Calculated properties

When a sheet of MgGe₁₂ is calculated with DFT-LDA, the D(E) averaged from about 0.2 eV below to about 0.2 eV above EF is 0.445 states/eV per atom.

We ran HSE06 hybrid DFT on AgMo₃ [Pm-3n, #223] and found that its D(E) averaged from about 0.2 eV below to about 0.2 eV above EF is 0.574 states/eV per atom.

We ran vdW-DF on CuIrN₄ [Cmmm, #65] and found that its D(E) averaged from about 0.2 eV below to about 0.2 eV above EF is 0.715 states/eV per atom.

We ran r2SCAN+SOC on W2Co3PtNi2 [Pmm2] and found that its D(E) averaged from about 0.2 eV below to about 0.2 eV above EF is 0.741 states/eV per atom.

When PbPd₇P₂ [I4/mmm, #139] is calculated with HSE06 hybrid DFT (remark: doubtful), the D(E) averaged from about 0.2 eV below to about 0.2 eV above EF is 0.290 states/eV per atom.

When RuSc₆Se₂ [P-62m, #189] (cell parameters taken from Sc₆RuTe₂) is calculated with OFR2, the D(E) averaged from about 0.2 eV below to about 0.2 eV above EF is 1.054 states/eV per atom.

When Ni7Sn [P-6m2] (-1.2% biaxial strain in the (0001) plane) is calculated with DFT (PBEsol), the D(E) averaged from about 0.2 eV below to about 0.2 eV above EF is 1.535 states/eV per atom, the spin polarisation near the Fermi level is -58.29 %, the largest local spin magnetic moment μ_spin is 0.527 μB, the E_strain is 4.104 meV/atom and the mean in-plane stress σ∥ (positive = tensile) is -4.824 GPa.

We ran DFT-LDA on GaPdRhNi [F-43m, #216] ((001) biaxial strain, ε = -2%) and found that its D(E) averaged from about 0.2 eV below to about 0.2 eV above EF is 1.208 states/eV per atom, its mean Fermi velocity ⟨vF⟩ is 1.661 10⁵ m/s, its spin polarisation near the Fermi level is -47.76 %, its largest local spin magnetic moment μ_spin is 0.448 μB, its E_strain is 2.654 meV/atom and its mean in-plane stress σ∥ (positive = tensile) is -1.258 GPa.

When Ga₅AlCu₂Gd₂ [Amm2, #38] is calculated with r2SCAN meta-GGA, the D(E) averaged from about 0.2 eV below to about 0.2 eV above EF is 0.256 states/eV per atom and the largest local spin magnetic moment μ_spin is 7.103 μB.

We ran BEEF-vdW on Bi₄AuPd₅ [Immm, #71] (pressure: 6 GPa) and found that its D(E) averaged from about 0.2 eV below to about 0.2 eV above EF is 0.451 states/eV per atom.

When Co₂ZrSb₂ [P-3m1, #164] (pressure: 6 GPa) is calculated with r2SCAN meta-GGA, the D(E) averaged from about 0.2 eV below to about 0.2 eV above EF is 0.662 states/eV per atom.

We ran DFT (PBEsol) on W3Mo3Ni2 [P4mm] (+1.5% shear strain between [001] and [110]) and found that its D(E) averaged from about 0.2 eV below to about 0.2 eV above EF is 0.807 states/eV per atom, its E_strain is 1.545 meV/atom and its stress in shear is 2.308 GPa.